Task: estimate the r2SCAN+rVV10 result for Sr2SnBiP in P21/m.
Answer: elastic constant C44 20.3 GPa, elastic constant C55 12.8 GPa, elastic constant C66 8.8 GPa, elastic constant C15 6.6 GPa, elastic constant C25 -0.8 GPa and elastic constant C35 0.2 GPa

Task: estimate the DFT-r2SCAN result for Ba2GaSi3 in Fmmm.
Answer: lightness in the CIE L*a*b* color space 61, a* value 1, b* value -10 and C* 10